Calculated properties

According to DFT-r2SCAN, Co2ZrSiGe (Cmmm) ((1,1) superlattice) has a mean Ge–neighbor distance (5 nearest neighbors) of 2.306 Å.